formula; symmetry; case; functional; remark; result
tin arsenide (SnAs); I4mm; (100) surface, d_slab = 5.9 Å; DFT-PBEsol; -; WF 4.69 eV
SZr3; P1; neutral Va_Zr center (13-fold site), periodic cell with 32 atoms; hybrid DFT (HSE06); -; density of states within about 0.4 eV of the Fermi energy 0.602 states/eV per atom
Co2Cu4NiPt (11-20) surface; P3m1; d_slab = 5.1 Å; r²SCAN+rVV10; -; magnetic moment 0.55 Bohr magnetons per atom
BaNa2Se4Si; I-42m; -; DFT-PBEsol; -; average volume per atom 27.3 Å³ per atom
Ba2Y2Bi2S; I4/mmm; (100) surface, 5.2 Å film; DFT (r2SCAN); -; WF 2.37 eV
Cr2Rh; Fd-3m; Mn_Cr center, 1-in-16 replacement; DFT-PBEsol; -; density of states within about 0.4 eV of the Fermi energy 0.917 states/eV per atom
copper mercury iodide (Cu2HgI4); P-42m; neutral Hg_I center, 28-atom supercell, referenced to the pure elements; DFT-PBEsol; -; formation energy 1.70 eV
Mg6Ir2Rh; -; (0001) film, about 8 Å thick (on the ordered crystal's own axes), with Ag for the outermost Mg; HISS; -; density of states within about 0.2 eV of the Fermi energy 0.427 states/eV per atom
AgRh2Sr6; P-31m; -; SevenNet-0 (machine-learned potential); -; lowest zone-centre optic mode frequency (negative when imaginary) 50.44 cm⁻¹
Li2SiO3; Cmc21; -; MS2; -; "computed largest energy gap near the Fermi level 5.786 eV; computed E_gap (HOMO-LUMO) 5.786 eV"
LaMg3 (0001) surface; P63/mmc; d_slab = 7.9 Å; DFT (r2SCAN); doubtful; density of states within about 0.2 eV of the Fermi energy 0.792 states/eV per atom
AgCuHgSe4Si; I-4; Cd_Hg center, 1-in-4 replacement; r²SCAN+D3(BJ)-ATM; -; "computed largest energy gap near the Fermi level 0.277 eV; computed E_gap (HOMO-LUMO) 0.277 eV"